Computed values

Task: estimate the HSE06, with r²SCAN's spin-orbit correction result for Zn2Ga2Al2As4SeS (P3m1) (light: 638, lifetime: 1, gap: HSE06, bands: semilocal).
Answer: theoretical cell absorber Eg 1.86 eV

Task: estimate the r²SCAN+rVV10 result for rhombohedral In4LiAs3 (No. 166).
Answer: cell volume per atom 26 Å3/atom

Q: What does DFT-r2SCAN give for Ti2TaC3 (Pnma)?
A: The bulk modulus B0 is 291 GPa.

Task: estimate the r²SCAN+U+rVV10 result for orthorhombic Ni3NaO6 (No. 63) (remark: the magnetic order is undecided).
Answer: net magnetization 0.0 μB/atom

Q: What does DFT-r2SCAN give for triclinic W2SrO7 (No. 2) (non-spin-polarized)?
A: The cell volume per atom is 14 Å3/atom.

Q: What does derived from the RPA on the spins' coupling (on r²SCAN+U's orbitals) give for orthorhombic Mn2SiTe4 (No. 49)?
A: The energy gain of the best antiparallel spin arrangement over parallel alignment in the random phase approximation is 230 meV per magnetic atom.

Task: estimate the DFT-HSE06 result for BaCo2NbN3 (P21/c).
Answer: largest atom-resolved magnetic moment 1.89 μB and magnetization 0.00 T

Task: estimate the DFT-r2SCAN result for Ti2VAl (Fm-3m).
Answer: largest atom-resolved magnetic moment 1.95 μB, magnetization 0.32 T, absolute value of the spin polarization at EF 30 % and energy of the lowest non-ferromagnetic order relative to the ferromagnetic state 146 meV per magnetic atom